DFT results

HSE06 gives neutral C in an interstitial position ($\mathrm{C_{i}}$) in orthorhombic Pt1 Si1 Ti1 in Pnma, No. 62 (24-site supercell) a calculated gap between filled and empty levels of 0.000 eV.
r²SCAN predicts that the (110) facet of tetragonal Al3 Ni2 Ta1 in P4/mmm, No. 123 (8.1 Å thick film) has a mean distance to the nearest neighbour of 2.482 Å, a distance between the film's outermost nuclei of 6.205 Å and a shortest distance between two atoms of 2.384 Å.
PBEsol gives the (11$\bar{2}$0) facet of rhombohedral Ac1 Cs1 S2 in R3m, No. 160 (6.6 Å thick film) a surface energy of 0.63 J/m².
BEEF-vdW predicts that Pt4SSe4Te3 in Pm has a formation energy of -0.32 eV per atom.
PBEsol gives HfTi3Zn8 in P3m1 a density of states within about 0.4 eV of the Fermi level of 0.707 states/eV per atom, a spin polarisation near the Fermi level of -10.85 % and a largest spin moment on one atom of 1.066 μB.
PBEsol+DMFT gives a Zn-on-Fe substitution (ZnFe) in orthorhombic Fe2 Ga3 Mn1 in Cmmm, No. 65 (1 in every 12 substituted) a largest lasting moment of a d shell in the paramagnet of 2.871 μB and a largest instantaneous moment of a d shell of 3.181 μB.
revTPSS gives SrAg2SeTe in P3m1 a calculated band gap of 0.42 eV.
HSE06 predicts that a (100)-oriented film of Ge1 Mn1 Ni4 (thickness: approx. 11 Å, indexing: ordered cell, substitution: Au for outermost Ni) has a magnetic moment of 0.85 μB per atom.
SOGGA predicts that hexagonal Au4 Ba1 La1 in P6/mmm, No. 191 has a density of states within about 0.2 eV of the Fermi level of 0.595 states/eV per atom.
LDA gives the (001) surface of CoPt2 in Cmcm (9.5 Å film) (remark: doubtful: it includes the strain energy of another functional's geometry) a surface energy of 2.65 J/m².
LDA predicts that a (001)-oriented film of Ba2 Sr2 Zn1 (thickness: approx. 13 Å, indexing: ordered cell, substitution: La for outermost Sr) has a density of states within about 0.2 eV of the Fermi level of 2.001 states/eV per atom.
vdW-DF3-opt1 gives a Hg-on-Zn substitution (HgZn) in trigonal Cu2 Sb4 Sr3 Zn2 in P$\bar{3}$m1, No. 164 (1 in every 6 substituted) a calculated gap between filled and empty levels of 0.000 eV.
r²SCAN predicts that the (10$\bar{1}$0) facet of hexagonal Cr1 Rh2 in P6$_3$/mmc, No. 194 (6.9 Å thick film) (remark: doubtful) has a magnetic moment of 0.17 μB per atom.
LDA predicts that the (0001) facet of rhombohedral Fe2 O3 in R$\bar{3}$c, No. 167 (6.6 Å thick film) has a density of states within about 0.2 eV of the Fermi level of 0.865 states/eV per atom, a spin polarisation near the Fermi level of -95.83 % and a largest spin moment on one atom of 2.947 μB.
r2SCAN+SOC predicts that hexagonal Ga5 Sr1 in P6/mmm, No. 191 has a density of states within about 0.2 eV of the Fermi level of 0.402 states/eV per atom.
SevenNet-0 (machine-learned potential) predicts that the (11$\bar{2}$0) facet of hexagonal Cu3 Ni2 Pt1 in P$\bar{6}$m2, No. 187 (5.2 Å thick film) has a surface energy of 1.62 J/m².
HISS gives a neutral Mg vacancy defect (VMg) in orthorhombic Ir2 Mg1 Rh1 Y3 Zn2 in Amm2, No. 38 (36-site supercell) a density of states within about 0.4 eV of the Fermi level of 0.347 states/eV per atom.
LDA gives the (100) surface of HgZn4Te5 in Imm2 (4.3 Å film) an ionization energy of 5.53 eV.
HISS predicts that the (10$\bar{1}$1) facet of rhombohedral Al3 Ga2 in R$\bar{3}$m, No. 166 (5.0 Å thick film) has a calculated band gap of 0.00 eV.
r²SCAN gives the (110) facet of orthorhombic Ge1 Rh1 Y1 in Pnma, No. 62 (9.1 Å thick film) a work function of 3.60 eV.
PBEsol predicts that hexagonal Fe1 Ni6 Pt1 in P$\bar{6}$m2, No. 187 has a volume of 11.2 Å³ per atom.
PBEsol gives the (100) facet of tetragonal Al1 As5 Ga4 in I$\bar{4}$, No. 82 (9.0 Å thick film) a mean distance to the nearest neighbour of 2.506 Å, a distance between the film's outermost nuclei of 7.847 Å and a shortest distance between two atoms of 2.451 Å.
PBEsol gives YSi3 in I4/mmm a density of states within about 0.4 eV of the Fermi level of 0.374 states/eV per atom.
SCAN+rVV10 predicts that tetragonal Ag1 Au2 Zn1 in P4/mmm, No. 123 has a density of states within about 0.2 eV of the Fermi level of 0.262 states/eV per atom and a mean Fermi velocity of 10.77 10⁵ m/s.